First-principles data

Compound  Case  Functional  Remark  Log10 of the net rate per site in s⁻¹, ignoring competing reactions (150 °C)  Log10 of the net rate per site in s⁻¹, ignoring competing reactions (250 °C)  Log10 of the net rate per site in s⁻¹, ignoring competing reactions (350 °C)
Ru(0001) (clean surface)  reaction [C4H10O3Si]H* + Hf(NMe2)4 → [C4H10O3Si]Hf(NMe2)3* + HNMe2 (Hf(NMe2)4 = tetrakis(dimethylamido)hafnium) at a full inhibitor layer of butyltrihydroxysilane (bound by Si(nBu)(OH)3 → SiC4H11O3* + ½ H2; 5.1 per nm²), less one molecule per cell,, A = 1.57 nm², P = 10 Pa  transition-state theory on optB88-vdW//r2SCAN+rVV10  not checked against measurements; a product has no bond to the surface, and might desorb; the reference layer relaxed to a lower form; with estimated vibrations  -5.3  -5.5  -5.7